{"formula": "CaBe2Ge2-type YIr2Si2", "case": "compare: structure", "xc": "PBEsol against the same structure", "PBEsol total energy minus that of the lower structure in the attempt's report [meV per atom]": 29}
{"formula": "B2 RuSi", "case": "compare: structure", "xc": "PBEsol against the same structure", "PBEsol total energy minus that of the lower structure in the attempt's report [meV per atom]": -11}
{"formula": "CaAl2O4", "sg": "P2_1/m", "case": "compare: structure", "xc": "PBEsol against the same structure", "PBEsol total energy minus that of the lower structure in the attempt's report [meV per atom]": 6}
{"formula": "NaCl-type SnAs", "case": "compare: structure", "xc": "PBEsol against the same structure", "PBEsol total energy minus that of the lower structure in the attempt's report [meV per atom]": -53}